DFT results

formula & symmetry & functional & remark & highest zone-center phonon frequency [cm-1] \\
\hline
Mg2TaN3 & C2/m & optPBE-vdW & without LO-TO splitting & 699 \\
RuGeSi & #129 & PET-OMAD-S (machine-learned potential) & without LO-TO splitting & 434 \\
HfTiNi$_{2}$Si$_{2}$ & #31 & SevenNet-0 (machine-learned potential) & without LO-TO splitting & 367 \\
Fe$_{5}$Ni$_{7}$ & #12 & EAM (force field) & without LO-TO splitting & 309 \\
CuSbS & #62 & SevenNet-0 (machine-learned potential) & without LO-TO splitting & 302 \\
ScHfIrPd & #216 & PET-OMat-S (machine-learned potential) & without LO-TO splitting & 226 \\
ordered YAs$_{0.2}$Sb$_{0.8}$ & #139 & SevenNet-0 (machine-learned potential) & without LO-TO splitting & 173 \\
CoAgAl$_{2}$ & #119 & PBEsol & without LO-TO splitting & 351 \\
Ti2InS & R3m & PBEsol & without LO-TO splitting & 426 \\
MgMnAu2 & P4/mmm & PBEsol & without LO-TO splitting & 253 \\
LaFeSn$_{3}$ & #107 & PBEsol & without LO-TO splitting & 284 \\
Ba$_{2}$SrReO$_{6}$ & #12 & MACE-MPA-0 (machine-learned potential) & without LO-TO splitting & 736 \\
TaNbSn & #107 & PBEsol & without LO-TO splitting & 214 \\
ThCuAsO & #129 & PBEsol & without LO-TO splitting & 440 \\
LaPdIn$_{4}$ & #63 & PBEsol & without LO-TO splitting & 200 \\
Zr4SiC2P & P-6m2 & PBEsol & without LO-TO splitting & 536 \\